{"compound": "wurtzite aluminium nitride", "system": "complex formed by aluminum-site boron and the hydrogen interstitial, charge 0, spin 1/2, about Cs symmetry, nucleus: Al with 4 N at 1.89 to 1.96 Å, 3.28 Å from the atom with the most spin", "method": "HSE06 hybrid DFT", "remark": "this charge is never the stable one", "quadrupole coupling eQVzz/h of ²⁷Al [MHz]": -3.22, "field-gradient asymmetry η": 0.26, "net spin on the atom (in its Voronoi cell) [electrons]": 0.020, "net s spin on the atom (in its PAW sphere) [electrons]": 0.007, "net p spin on the atom (in its PAW sphere) [electrons]": 0.008, "net d spin on the atom (in its PAW sphere) [electrons]": 0.001}
{"compound": "bare (111)-oriented Ir", "system": "band of the bend of CH bonded to two C and Co (mixed with the C-C stretch of CH bonded to two C and Co; the 3rd highest in wavenumber of 6 such; 2 modes per cell) at the reacting site after the step CoCp(CO)2 → Co(C5H5)(CO)* + CO*, 1.0 nm² cell", "method": "r2SCAN+rVV10", "remark": "not checked against measurements; the product may have lower forms", "infrared intensity (per cell, field normal to the surface) [km/mol]": 0.6}
{"compound": "surface reaction CH3OH* → CH3O* + H* over Ru(10-15) in the presence of 1.8 adsorbed acac groups per nm²", "system": "1.69 nm² cell, acac: acetylacetonate", "method": "harmonic transition-state theory on r2SCAN+rVV10//rev-vdW-DF2", "remark": "the same calculation in rev-vdW-DF2 missed its lab check on clean surfaces' barriers; the barrier may be too high, as the path starts above the reactants' lowest state", "log10 of the forward rate constant in s⁻¹ (200 °C)": 0.8, "log10 of the forward rate constant in s⁻¹ (300 °C)": 3.0, "log10 of the forward rate constant in s⁻¹ (400 °C)": 4.5, "log10 of the backward rate constant in s⁻¹ (300 °C, per site at unit coverages)": -4.0}
{"compound": "molybdenum (Mo)", "space_group": "Im-3m", "system": "(210) face, 15.5 Å slab, with a stepped cut in a cell of 3.15 × 14.09 Å", "measured": "Mo (bcc, Im-3m): work function 4.4 eV (polycrystal)", "method": "r2SCAN meta-GGA", "remark": "r2SCAN probably overstates the clean faces' magnetism", "work function [eV]": 4.10}
{"compound": "α-gallia", "system": "gallium-site zinc, charge +1, 2 unpaired electrons", "method": "r2SCAN meta-GGA", "distance from Zn to O (the 3 nearest O) [Å]": 1.97, "distance from Zn to O (the 4th to 6th nearest O) [Å]": 2.09}
{"compound": "monoclinic hafnium dioxide", "system": "hafnium-site vanadium, charge -1, spin 1, about C1 symmetry, nucleus: O with 2 Hf at 2.02 to 2.08 Å and 1 V at 2.05 Å, 2.05 Å from the atom with the most spin", "method": "DD-PBE0 on HSE06 geometries", "isotropic ¹⁷O hyperfine coupling a [MHz]": 3.55, "axial ¹⁷O hyperfine coupling b (A∥ = a + 2b) [MHz]": -1.43, "quadrupole coupling eQVzz/h of ¹⁷O [MHz]": -1.97, "net spin on the atom (in its Voronoi cell) [electrons]": 0.027}
{"compound": "low-density a-InGaZnO4 (ρ = 5.24 g/cm³)", "system": "H that isn't a hydroxyl's at an O vacancy holding one H (charge 0; with one electron trapped on metals)", "method": "r2SCAN meta-GGA", "remark": "not checked against measurements; a learned potential made the glass; such forms are almost never the stable ones; some sites may ionize in a larger cell; some sites aren't minima in HSE06; some sites have a separate and much higher structure than the next lower charge's", "isotropic ¹H hyperfine coupling (mean over 29 sites) [MHz]": 60, "isotropic ¹H hyperfine coupling (lowest of 29 sites) [MHz]": 5.0, "isotropic ¹H hyperfine coupling (highest of 29 sites) [MHz]": 352, "scatter (1σ) of the isotropic ¹H hyperfine coupling (over 29 sites) [MHz]": 69, "isotropic ¹H hyperfine coupling (mean over the 4 sites where it's bonded to 1 Ga) [MHz]": 34, "isotropic ¹H hyperfine coupling (mean over the 3 sites where it's bonded to 2 Ga) [MHz]": 60}
{"compound": "V_As near the interface of coherently strained In0.5Ga0.5P on GaAs(001)", "system": "2.1 Å into the GaAs from interface 1, at a site bonded to 4 Ga", "method": "HSE06 hybrid DFT", "remark": "one site in one model; the defect moves or rebonds away from this site; not converged with the cell's size; this method missed its lab check; includes rebonding", "mass-weighted displacement ΔQ between the charge states (-1/-3) [amu^½ Å]": 21.1}
{"compound": "ordered Hf0.5Zr0.5O2", "space_group": "Pc", "system": "complex formed by hafnium-site titanium and zirconium-site yttrium, polar orthorhombic phase, Hf and Zr in alternate (001) planes, charge 0, spin 1/2, about C1 symmetry, nucleus: Y with 8 O at 2.16 to 3.02 Å, part of the defect, 2.38 Å from the atom with the most spin", "method": "HSE06 hybrid DFT", "remark": "hardly checked against measurements for such a metal; a lower, rearranged state exists; the isotropic part lacks core polarization", "principal ⁸⁹Y hyperfine value (smallest in size) [MHz]": -0.27, "principal ⁸⁹Y hyperfine value (middle in size) [MHz]": 1.09, "principal ⁸⁹Y hyperfine value (largest in size) [MHz]": 1.16}
{"compound": "amorphous oxide with a metal composition of In:Ga:Zn = 2:1:3", "system": "O atom (bonded to 1 In and 3 Zn; 2.93 Å from the defect) at an O vacancy (charge 0; the missing O was bonded to 3 In and 1 Zn; nearest metals In at 1.9 Å, Zn at 2.3 Å, In at 2.4 Å, In at 2.5 Å and Zn at 2.8 Å)", "method": "HSE06 on r2SCAN geometries", "remark": "such values missed their lab check; a learned potential made the glass; it may ionize in a larger cell; the sign means little, as η is near 1", "quadrupole coupling C_Q of ¹⁷O [MHz]": 2.73}
{"compound": "adsorbate-free Co (0001) facet", "system": "O atom (bonded to H, and to 3 Co of the surface) of intact adsorbed OH, coverage 1.19 per nm²", "method": "RPBE ΔSCF on r2SCAN+rVV10 geometries", "remark": "not checked against measurements", "core-level O 1s binding-energy shift (relative to O bonded to 2 H in gaseous H2O, after adding the adsorbate-free surface's work function) [eV]": -3.45}
{"compound": "reaction Ta((CH3)3CN)(N(CH3)2)2(NH2)* → Ta((CH3)3CN)(N(CH3)2)(NH2)* + N(CH3)2* on N-terminated ε-TaN(10-11)", "method": "optB88-vdW//rev-vdW-DF2", "remark": "this method puts whole depositions too far uphill", "reaction energy (each species adsorbed separately) [eV]": -0.92}
{"compound": "porous organosilicate glass (SiCOH) with a CH3:Si ratio of 2:3 (Si27C18O45H54 model)", "system": "reaction Si-CH3 + HBr → Si-Br + CH4 of one molecule with one Si-CH3 bond, at one 1.84 Å bond picked for a low transition state, with the attacked Si bonded to 3 O and 1 C, and the leaving C to 3 H and 1 Si at angles of 111°, 111° and 112° to the bond, with the molecule beside it, before it reacts", "method": "r2SCAN+rVV10", "remark": "the glass is a bond-switching model", "Bader charge of the attacked Si [e]": 3.16, "Bader charge of the leaving C [e]": -0.72, "Bader charge of the molecule's Br [e]": -0.23, "Bader charge of the transferred H [e]": 0.22}
{"compound": "V_Ga near the interface of SiO2 on the polar faces of GaN", "system": "0.6 Å into the GaN from interface 1, the Ga face, (0001), of GaN against SiO2, at a site bonded to 3 N + 1 O", "method": "r2SCAN meta-GGA", "remark": "one site in one model; one charge is only metastable; a nearby site is lower; a lower state of another sort isn't counted; includes a wider rearrangement of the stack; the same calculation in HSE06 missed its lab check", "transition level above valence band of GaN (-2/-3) [eV]": 2.39}
{"compound": "substitutional fluorine impurity (F_O) in amorphous In-Ga-Zn-O of composition In:Ga:Zn = 1:3:2", "method": "DD-PBE0", "remark": "a learned potential made the glass; not checked against measurements", "standard deviation over sites of the Fermi level, counted upwards from the conduction band minimum, at which the ion takes two electrons and parts into a neutral O vacancy and a distant ion (charge +1) [eV]": 0.19}
{"compound": "gallium zinc oxide (amorphous, 1 Ga per 1 Zn)", "system": "O atom (bonded to 1 Ga and 2 Zn; 2.83 Å from the defect) at an O vacancy holding one H (charge +1; as H on metal; the missing O was bonded to 2 Ga and 1 Zn; nearest metals Ga at 1.8 Å, Ga at 1.9 Å, Zn at 2.6 Å, Zn at 2.9 Å and Ga at 3.3 Å)", "method": "HSE06 on r2SCAN geometries", "remark": "such values missed their lab check; a learned potential made the glass; the sign means little, as η is near 1", "quadrupole coupling C_Q of ¹⁷O [MHz]": 4.17}